optB88-vdW//rev-vdW-DF2 predicts that the reaction CH2C(O)CHC(CH2)O* + O* → CH2C(O)CHC(CH)O* + OH* on Ru(10-11) (remark: not checked against measurements) has a ΔE of reaction with adsorbates at infinite separation of 0.83 eV. r2SCAN+rVV10 gives the reaction Mo(PhEt)2 → C16H19Mo* + H* (by C-H scission; Mo(PhEt)2 = bis(ethylbenzene)molybdenum) at a full inhibitor layer of ethanol (bound by EtOH → C2H5O* + ½ H2; 5.9 per nm²) on clean molybdenum (110) surface (1.54 nm² periodic slab model) (remark: not checked against measurements) a reaction energy to the adsorbed products, relative to the separated reactants of -0.46 eV.